Calculated properties

HSE06 hybrid DFT gives BaNi2Si (Pmmn) (remark: doubtful: it includes the strain energy of another functional's geometry) an E_f of -0.46 eV/atom. HSE06+D3(BJ) predicts that a sheet of Sb6S4Se2Te3 (Cm) (1 layer) (remark: doubtful) has an IP of 5.28 eV. DFT (PBEsol) predicts that Mg substituting for Ca in BaCaPt2Ga2 (P-3m1) (1 in 4) has a substitution energy of 0.35 eV. HSE06 hybrid DFT predicts that a slab cut parallel to the (11-20) plane of MgCuAs (about 8 Å thick (on the ordered crystal's own axes)) (remark: doubtful: this k-mesh is coarse for a metal) has a conduction band minimum below the vacuum level of 3.96 eV. DFT (PBEsol) predicts that FeCoPt(11-20) (P-6m2) (10.2 Å film) has a mean density of states in a window of roughly ±0.2 eV centred on E_F of 0.756 states/eV per atom, a spin polarization near E_F of -58.93 % and a maximum site-projected spin moment of 2.908 μ_B. r2SCAN meta-GGA predicts that Al substituting for Zn in Mg4Au2Zn (R-3m) (1 in 7) has a unit cell dimension a of 4.577 Å, a cell parameter along the c axis of 21.98 Å, an average distance from the impurity site to the 14 nearest atoms of 2.994 Å and a change in cell volume per atom of 0.139 %. DFT (PBEsol) gives a neutral Zn vacancy (site 2 of 2) in ordered Ba0.5Sr0.5Zn (R3m) (28-atom cell, from the pure elements) an energy of formation of 0.87 eV. r2SCAN meta-GGA gives CsRbH2BrCl3 (C2) a volume per atom of 29.7 Å³/atom. AM05 gives Cs2GeBr4ClI (I4mm) a direction-averaged hole mass m_h (harmonic mean) of 0.935 m0. DFT-LDA gives the (11-20) surface of Fe6Co (R-3) (15.7 Å film) an E_vac − E_F of 4.33 eV. HSE06 hybrid DFT predicts that Ta substituting for Hf in HfNiCuIn (P-3m1) (1 in 8) (remark: doubtful: it includes the strain energy of another functional's geometry) has a substitution energy of 1.14 eV. optB88-vdW predicts that Ca2W2N5(001) (C2/m) (11.4 Å film) has a mean density of states in a window of roughly ±0.2 eV centred on E_F of 0.272 states/eV per atom. HSE06 hybrid DFT predicts that ScCuSnS3 (Cmc21) has a computed width of the largest electronic gap close to E_F of 1.968 eV and a computed HOMO-LUMO gap of 1.968 eV. r2SCAN meta-GGA predicts that a neutral native As interstitial in ordered AlP0.875As0.125 (Amm2) (32-atom cell) has a largest host-atom relaxation distance of 0.664 Å. DFT (PBEsol) predicts that a substitutional Co impurity at the Ni site (site 2 of 2) in TiNi4Al5 (P4/mmm) (1 in 16) has a mean density of states in a window of roughly ±0.4 eV centred on E_F of 0.539 states/eV per atom. PET-OMat-S+D3(BJ) (machine-learned potential) predicts that BaCdS2 (Pnma) has an E_f of -1.47 eV/atom.